First-principles data

HSE predicts that Li3TiV3O8 [C2/m] has a calculated minimum direct energy gap of 2.77 eV.
r²SCAN+U predicts that CoMnO₃ [C2/m] has a calculated minimum direct energy gap of 1.27 eV.
HSE gives ordered Cs₀.₅K₀.₅SnSb [P3m1] a calculated minimum direct energy gap of 0.67 eV, a calculated band gap with SOC of 0.52 eV and a calculated lowest direct bandgap including spin-orbit interaction of 0.59 eV.
HSE gives TlCuVCl5 [C2/c] a calculated minimum direct energy gap of 1.79 eV and a calculated band gap with SOC of 1.76 eV.
HSE predicts that Ag₂TiTe₃ [C2/m] has a calculated minimum direct energy gap of 0.87 eV, a calculated band gap with SOC of 0.58 eV and a calculated lowest direct bandgap including spin-orbit interaction of 0.80 eV.
HSE predicts that Ca₂Ag₂US₆ [C2/m] has a calculated minimum direct energy gap of 1.60 eV, a calculated band gap with SOC of 1.46 eV and a calculated lowest direct bandgap including spin-orbit interaction of 1.47 eV.
HSE predicts that Ba6La2Ga4O15 [Cc] has a calculated minimum direct energy gap of 5.20 eV and a calculated band gap with SOC of 5.17 eV.
HSE predicts that C₁₃H₁₄O₅ [P2₁] has a calculated minimum direct energy gap of 5.36 eV and a calculated band gap with SOC of 5.28 eV.
r²SCAN+rVV10 predicts that YBiBr6 [C2] has a calculated minimum direct energy gap of 3.95 eV and a calculated band gap with SOC of 2.76 eV.
HSE predicts that Li₂CaSiO₄ [I4̄2m] has a calculated minimum direct energy gap of 7.72 eV and a calculated band gap with SOC of 7.23 eV.
HSE predicts that KMn₂SnBr₈ [P3̄] has a calculated minimum direct energy gap of 1.41 eV and a calculated band gap with SOC of 0.58 eV.
HSE predicts that K₂Rh₂SnO₆ [C2/m] has a calculated minimum direct energy gap of 3.80 eV, a calculated band gap with SOC of 3.70 eV and a calculated lowest direct bandgap including spin-orbit interaction of 3.77 eV.